DFT results

alpha-HIO₃, (001)-oriented surface, top layer O, then O, from the bulk band edges
functional: r2SCAN+rVV10
electron affinity: 5.48 eV

BBaMnO₄ in Pnma, (101)-oriented surface, top layer O (out of BaO₃), then B, Ba, BaO₂ (out of BaO₃) and O, from the bulk band edges
functional: HSE
electron affinity: 1.61 eV

AgPdZr2F11 in C2/m, (100) surface, ending in F over F and 2 F, from the bulk band edges
functional: r²SCAN
electron affinity: 5.94 eV

BrGa₃Ge₃Na₄O₁₂ sodalite, (110)-oriented surface, top layer half a plane of Na₂O₂Br, then GaGe, from the bulk band edges
functional: HSE
electron affinity: 3.06 eV

CuMg2InS4 in I-42m, (110) surface, ending in S over 2 Mg, from the bulk band edges
functional: HSE
electron affinity: 3.73 eV

10H-CSi in P3m1, (112̄0)-oriented surface, top layer CSi, then CSi, from the bulk band edges
functional: HSE
electron affinity: 3.56 eV
experiment: CSi (4H, P63mc): electron affinity 3.7 eV

B₉Rb₄S₉ in P1̄, (010)-oriented surface, top layer Rb₃S, then S, from the bulk band edges
functional: HSE
electron affinity: 1.13 eV

AgPdRhO4 in Imma, (001) surface, ending in half a plane of Ag over 2 O, from the bulk band edges
functional: HSE
electron affinity: 4.43 eV

Cu3In2GaSe6 in C2, (001) surface, ending in CuSe over Ga, from the bulk band edges
functional: r²SCAN
electron affinity: 4.85 eV

H₄Na₂O₇Te₂ in P1̄, (001)-oriented surface, top layer NaO, then O, from the bulk band edges
functional: r²SCAN
electron affinity: 1.79 eV

zircon-type O₄PTm, (100)-oriented surface, top layer O, then TmPO₂, from the bulk band edges
functional: HSE
remark: 4f levels left out
electron affinity: 0.82 eV

O₄Rb₂U in I4/mmm, (001)-oriented surface, top layer Rb, then O, from the bulk band edges
functional: r²SCAN
electron affinity: 1.56 eV

CrLa₃N₅ in I4/mcm, (112)-oriented surface, top layer half a plane of La, then N, from the bulk band edges
functional: HSE
electron affinity: 1.00 eV

FIO₂ in P2₁2₁2₁, (101)-oriented surface, top layer F, then O, from the bulk band edges
functional: HSE
electron affinity: 4.08 eV

CdZn7Se8 in F-43m, (210) surface, ending in Se (out of 3 Se) over Se, from the bulk band edges
functional: HSE
electron affinity: 4.52 eV

sillenite Bi₁₂GeO₂₀, (100)-oriented surface, top layer half a plane of O, then 2 O, from the bulk band edges
functional: HSE
electron affinity: 1.80 eV